First-principles data

We ran r2SCAN on intermetallic MnFe₃Co₂Ni₂ (Fmmm) and found that its density of states within about 0.2 eV of the Fermi level is 0.660 states/eV per atom, its spin polarisation near the Fermi level is -59.46 % and its largest spin moment on one atom is 3.631 μB.

When GeGa₂Te₄ (R3̄m) is calculated with LDA, the density of states within about 0.2 eV of the Fermi level is 0.394 states/eV per atom.

When barium lead tin oxide (Ba₂PbSnO₆) (P4/mmm) is calculated with r2SCAN+rVV10, the density of states within about 0.2 eV of the Fermi level is 0.183 states/eV per atom.

When MnP-type CrP (+0.75% equibiaxial strain in (001)) is calculated with PBE, the density of states within about 0.2 eV of the Fermi level is 0.807 states/eV per atom.

We ran LDA on Hg2SeTe (C2/m) (on the lattice of Pb2SeTe) and found that its density of states within about 0.2 eV of the Fermi level is 0.320 states/eV per atom.

When Ni2AlAs (Pmc21) (+3% biaxial strain in the (100) plane) is calculated with PW91, the density of states within about 0.2 eV of the Fermi level is 0.413 states/eV per atom, the energy relative to the unstrained cell is 10.22 meV/atom and the mean in-plane stress, positive in tension is 3.810 GPa.

When platinum nickel germanide (PtNi₃Ge₄) (P4/mmm) is calculated with PW91, the density of states within about 0.2 eV of the Fermi level is 0.531 states/eV per atom.

When high-temperature hexagonal CsCuCl₃ (P6₃/mmc) is calculated with PBEsol+D3(BJ), the density of states within about 0.2 eV of the Fermi level is 0.839 states/eV per atom, the spin polarisation near the Fermi level is -94.22 % and the largest spin moment on one atom is 0.532 μB. Experimentally, CsCuCl3 (hexagonal, P6122) has an ordered moment of 0.58 μB (for Cu, 4.2 K).

When Pt₃PdGeSi₃ (Pm) is calculated with SCAN, the density of states within about 0.2 eV of the Fermi level is 0.223 states/eV per atom.

We ran PBE on InFe2GaO6 (P-3m1) (+1.5% biaxial strain in the (10-10) plane) (remark: doubtful) and found that its density of states within about 0.2 eV of the Fermi level is 0.566 states/eV per atom and its spin polarisation near the Fermi level is 25.21 %.

When NaCl-type InTe (at 4 gigapascals) is calculated with WC, the density of states within about 0.2 eV of the Fermi level is 0.411 states/eV per atom.

When intermetallic Fe₃Co₄Pt (I4/mmm) is calculated with PBE, the density of states within about 0.2 eV of the Fermi level is 0.589 states/eV per atom, the spin polarisation near the Fermi level is -50.75 % and the largest spin moment on one atom is 2.790 μB.